Computed values

With HSE06, we obtain for a complex of a N vacancy and a Si vacancy (VN–VSi) in β-Si3N4 (on N bonded to 3 Si at 1.73 Å on average, magnetization 2 μB per cell at charge +1 and 1 μB per cell at charge 0) (remark: such values missed their lab check) a relaxation energy (charge +1, from the geometry of charge 0) of 0.73 eV, a Huang Rhys factor (charge +1, from the geometry of charge 0) of 11, an effective phonon energy (charge +1, along the +1/0 configuration coordinate) of 52 meV, a relaxation energy (charge 0, from the geometry of charge +1) of 0.84 eV, a Huang Rhys factor (charge 0, from the geometry of charge +1) of 14 and an effective phonon energy (charge 0, along the +1/0 configuration coordinate) of 52 meV.
With r2SCAN, we obtain for Al on Si's site in α-quartz SiO2 (space group P3221) (net spin 2 μB at charge +1 and 1 μB at charge 0) (remark: one charge would lose its carrier to a band; depends on the cell's size; from an extrapolated curve; such values missed their lab check) a relaxation energy (charge +1, from the geometry of charge 0) of 0.38 eV and a Huang Rhys factor (charge +1, from the geometry of charge 0) of 4.8.